First-principles data

compound  space group  case  functional  remark  result
Al-doped HfO2/SiO2 on Si(001)  -  mean line of the regular O atoms inside the amorphous SiO2 on the channel's lower face in a stack  r2SCAN ΔSCF on HSE06 geometries  one small model of the interface; includes this model's interface dipole  O 1s photoelectron peak shift in binding energy, zeroed at the mean line within the amorphous SiO2 film on the channel's upper side 0.14 eV
HI on (010)-oriented ScSi with a mixed Sc/Si terminating layer (crystal axes chosen so that c < a < b)  -  -  RPBE//rev-vdW-DF2  the same calculation in rev-vdW-DF2 missed its lab check on binding energies  ΔG of adsorption at 200 °C and a pressure of 10 Pa, harmonic adsorbate model 0.83 eV; ΔG of adsorption at 300 °C and a pressure of 10 Pa, harmonic adsorbate model 1.05 eV; ΔG of adsorption at 400 °C and a pressure of 10 Pa, harmonic adsorbate model 1.26 eV
the gas-phase reaction TiCl3(NH2) → TiCl2(NH2) + Cl  -  -  PBE0-D3(BJ)  -  R(Ti-Cl_LG) in the reactant, LG = leaving group 2.193 Å; total bond order to the leaving ligand (Wiberg-Mayer analysis) 0.97; inverse compliance constant of the breaking bond 244 N/m; net Bader charge on the leaving group in the reactant -0.57 e; bond snapping energy (electronic, unrelaxed fragments) 424 kJ/mol
a 4-atom Sn cluster on Ta(110)  -  unreacted with the surface  RPBE  the same calculation in r2SCAN+rVV10 missed its lab check  energy of the heaped or upright form less the flat-lying form 1.08 eV
Cr3Si-type Nb3Al  -  -  DFT (r2SCAN)  not checked against measurements; the lattice has imaginary phonons at 295 K in one or more functionals  Al s-orbital share of the PDOS at EF 1 %; percentage Al p character of the projected density of states at the Fermi level 8 %; PDOS_Al-d(EF)/ΣPDOS(EF) 1 %; Nb s-orbital share of the PDOS at EF 5 %; percentage Nb p character of the projected density of states at the Fermi level 4 %; PDOS_Nb-d(EF)/ΣPDOS(EF) 82 %
lanthanum-doped ZrO2 in the polar Pca2_1 phase, La on 6.25% of cation sites with compensating V_O on 1.56% of O sites  -  (001) film at -3% biaxial strain, one quasi-random Zr30La2O63 cell  r2SCAN+rVV10  -  mean Z* of La 4.36 e; mean Z* of Zr 5.36 e; mean Z* of O -2.69 e
a-In–Ga–Zn–O with cation ratio In:Ga:Zn = 1:1:4  -  O atom (bonded to 1 In, 1 Ga and 2 Zn; 3.00 Å from the defect) at an O vacancy (charge +2; the missing O was bonded to 1 In and 3 Zn; nearest metals In at 1.6 Å, Zn at 2.5 Å, Zn at 2.5 Å, Zn at 2.7 Å and Ga at 3.0 Å)  LAK on r2SCAN geometries  such values missed their lab check; a learned potential made the glass  C_Q(¹⁷O) -2.77 MHz
Si–O bond cleavage in SiF3-OSi(OH)F2 (a cluster model of SiO2) by HF in aqueous solution  -  3 further explicit waters, etchant at 1 mol/L, associative path  r2SCAN-D4/SMD//B3LYP-D4  this method missed its lab check  effective activation Gibbs energy at 25 °C (maximum rise above the lowest preceding minimum, reactants included) 19.2 kJ/mol; base-10 logarithm of the per-bond Eyring rate in s⁻¹ at 25 °C and an etchant concentration of 1 mol L⁻¹ 9.4
Mo(PF3)4 on a tetragonal MoSi2(110) surface terminated by both Mo and Si atoms  -  -  optB88-vdW//rev-vdW-DF2  the same calculation in rev-vdW-DF2 missed its lab check  formation energy referenced to solid Mo and gas-phase HF, PH3 and H2 -10.08 eV
Be-Hf co-doped wurtzite AlN with 8.33% Be and 8.33% Hf on the cation sites  -  stress-free, one quasi-random Al40Be4Hf4N48 cell  DFT (r2SCAN)  not checked against measurements  unit-cell edge length a 3.136 Å; unit-cell edge c 4.955 Å
Cu  Fm-3m  in shear on (111) along [11-2], other stresses relaxed  RPBE  -  true shear stress at a shear strain of 14% 1.98 GPa; true shear stress at a shear strain of 15.8% 1.94 GPa; true shear stress at a shear strain of 17.5% 1.86 GPa
coherent epitaxial V layer on an fcc Co(111) substrate  -  -  RPBE  the same calculation in r2SCAN+rVV10 missed its lab check on wetting  per-atom energy of deposited monolayer 1 relative to the unstrained bulk metal (negative if the film wets the substrate) 0.46 eV; formation energy per atom of monolayer 2 relative to the unstrained bulk metal 0.16 eV; formation energy per atom of monolayer 3 relative to the unstrained bulk metal 0.25 eV; surface energy change Δγ at 1 ML, with the film metal referenced to its bulk 1.34 J/m2; −E_ads per atom for the first monolayer, relative to free atoms (positive = bound) 4.37 eV
amorphous Ga2O3 (a-Ga2O3)  -  O atom (bonded to 3 Ga; 3.10 Å from the defect) at an O vacancy (charge 0; the missing O was bonded to 3 Ga; nearest metals Ga at 1.5 Å, Ga at 1.7 Å, Ga at 2.2 Å, Ga at 3.3 Å and Ga at 3.5 Å)  HSE06 on r2SCAN geometries  such values missed their lab check; a learned potential made the glass  C_Q(¹⁷O) 6.03 MHz
α-quartz SiO2  -  vacancy-germanium pair (v_{O}–Ge_{Si}), charge +1, spin 1/2, about C1 symmetry, nucleus: Si with 4 O at 1.61 to 1.62 Å, 3.2 Å from the atom with the most spin  DD-PBE0 on HSE06 geometries  this charge is never the stable one  spin-up minus spin-down electron count in the atom's Voronoi cell 0.007 electrons
SiH3N(C(CH3)(NCH(CH3)2))(CH(CH3)2) on Si-terminated NiSi2(111)  -  -  r2SCAN+rVV10//rev-vdW-DF2  the same calculation in rev-vdW-DF2 missed its lab check  energy of adsorption (negative = exothermic) -0.68 eV; ΔE_form (ref. CH4(g), NH3(g), SiH4(g), H2(g)) 6.72 eV
RhSi(101) slab  Pnma  outer planes as cut: Si/Rh2/Rh2/Si at depths of 0.0/0.2/1.9/2.2 Å, axes: 5.6 × 3.1 × 6.4 Å  rev-vdW-DF2  not checked against measurements  γ_surf (at mid-range chemical potentials) 2.83 J/m2; γ_surf (Si-poor limit) 2.52 J/m2; γ_surf (Si-rich limit) 3.13 J/m2